rhombohedral MgAl₂Se₄(0001)/wurtzite-stannite Cu₂HgSiSe₄(010) interface by r²SCAN+rVV10 with HSE06 band edges → valence band lineup (MgAl₂Se₄ measured from Cu₂HgSiSe₄) 0.08 eV, conduction band lineup (MgAl₂Se₄ measured from Cu₂HgSiSe₄) 1.00 eV
orthorhombic Si₂CN₄(100)/cubic spinel ZnAl₂S₄(100) interface by r²SCAN+rVV10 with HSE06 band edges → valence band lineup (Si₂CN₄ measured from ZnAl₂S₄) -0.21 eV, conduction band lineup (Si₂CN₄ measured from ZnAl₂S₄) 2.15 eV